{"compound": "Cu3K5O4", "space_group": "P21", "method": "r2SCAN+U", "lattice thermal conductivity along the a axis at 300 K from the Boltzmann transport equation with r2SCAN+U [W/(m·K)]": 0.77, "b-axis κ_L at 300 K from the phonon BTE with r2SCAN+U [W/(m·K)]": 0.61, "lattice thermal conductivity along the c axis at 300 K (BTE, r2SCAN+U) [W/(m·K)]": 0.71, "phonon thermal conductivity κ_ph in the direction where it is highest, from the Boltzmann equation with r2SCAN+U at 300 K [W/(m·K)]": 0.77, "thermal-conductivity-weighted median phonon mean free path Λ_50 at 300 K (Boltzmann transport, r2SCAN with Hubbard U) [nm]": 7.0, "orientation-averaged κ_ph at 300 K with all elements monoisotopic (Boltzmann transport, r2SCAN with a Hubbard U correction) [W/(m·K)]": 0.69}
{"compound": "Mn5Co3O16", "space_group": "Cm", "method": "r2SCAN+U", "remark": "without scattering by spins", "lattice thermal conductivity along the a axis at 300 K from the Boltzmann transport equation with r2SCAN+U [W/(m·K)]": 37.58, "b-axis κ_L at 300 K from the phonon BTE with r2SCAN+U [W/(m·K)]": 39.76, "lattice thermal conductivity along the c axis at 300 K (BTE, r2SCAN+U) [W/(m·K)]": 32.71, "phonon thermal conductivity κ_ph in the direction where it is highest, from the Boltzmann equation with r2SCAN+U at 300 K [W/(m·K)]": 39.76, "orientation-averaged κ_ph at 300 K with all elements monoisotopic (Boltzmann transport, r2SCAN with a Hubbard U correction) [W/(m·K)]": 36.72}